Simulation summary

We ran GGA-PBEsol on the (010) surface of Nb2AsP in Imm2 (6.8 Å film) and found that its average nearest-neighbour interatomic distance is 2.494 Å, its z_max − z_min of the slab's atomic positions is 5.556 Å and its shortest nearest-neighbor distance is 2.450 Å. We ran rev-vdW-DF2 on a freestanding sheet of GeI2 in R-3m, #166 (number of layers: 1) and found that its average nearest-neighbour interatomic distance is 3.018 Å, its thickness between the outermost atoms is 3.539 Å and its a is 4.235 Å.